{"compound": "RbCaF3", "space_group": "P4/mbm", "system": "(100) surface, 12.5 Å film", "method": "GW (G0W0 from PBEsol)", "remark": "doubtful", "calculated min. direct gap [eV]": 9.713, "lab value": "bulk RbCaF3 (Pm-3m): band gap = 10.9 eV"}